Calculated properties

Calculations on ordered Ga0.2Al0.8P0.2As0.8 (#44) with PBEsol yield a volume of 22.3 Å³/atom.
With LDA, we obtain for SrNiSi (P4/nmm) a volume of 21.6 Å³/atom.
With Stillinger-Weber (force field), we obtain for CdHg2S3 (#119) a volume of 25.0 Å³/atom.
Calculations on Ti4V (#87) with HSE03 yield a volume of 16.5 Å³/atom.